Computed values

Formula	Symmetry	Method	N(E) within ~0.4 eV of E_F [states/eV per atom]
trigonal Ag3Au2La3	No. 157	HSE06	0.615